TiP2O6F2 in P-3m1 / r2SCAN, of the electrons alone / birefringence: 0.249 / refractive index: 1.786
TiNbMo in I4mm / r²SCAN / energy of formation: -0.05 eV per atom
Y$_2$O$_2$(O$_2$) in C2/m / r2SCAN+rVV10 / net moment: 0.00 μB per atom
LiH$_2$Cl$_3$ in C2/c / r²SCAN / net moment: 0.00 μB per atom
Li3TlTiSe4 in R3m / r²SCAN / energy of formation: -1.22 eV per atom
Rb$_7$CaLu$_6$F$_{27}$ in Immm / r²SCAN / static permittivity: 7.0
Li$_3$BiSe$_3$ in R3c / HSE / calculated band gap: 2.90 eV
K$_2$AgSb in Cmcm / HSE / energy of formation: -0.47 eV per atom
BaZnSb$_8$ in P4/nmm / GGA-PBEsol / energy of formation: -0.21 eV per atom
SnAsBr in P3m1 / HSE / calculated least direct gap: 1.87 eV
PbBi$_2$O$_4$ in I4/mmm / r2SCAN+rVV10 / field gradient Vzz at Bi: -28.08 10²¹ V/m² / asymmetry η of the gradient at Bi: 0.00 / quadrupole coupling of ²⁰⁹Bi: 286.48 MHz
CrSeI in P4$_2$/mmc / r2SCAN+rVV10 / density: 5.49 g/cm³ / energy above competing phases: 30 meV/atom / cohesive energy: 3.35 eV/atom
KCdAs in P4/nmm / r2SCAN+rVV10 / volume: 26.9 Å³ per atom
Rb$_2$BrF$_3$ in C2/m / HSE / calculated band gap: 5.05 eV
Sr$_2$TaTcO$_6$ in Fm$\bar{3}$m / GGA-PBEsol / net moment: 0.20 μB per atom
LiGeBS4 in I-4 / r2SCAN+rVV10 / change of the mean refractive index with pressure: 16.14 10⁻³ per GPa / largest stress-optic coefficient: 39.4 per TPa / largest acousto-optic figure of merit for longitudinal sound: 14.67 10⁻¹⁵ s³/kg / largest Brillouin figure n⁷p²/ρv: 793 10⁻⁹ m² s/kg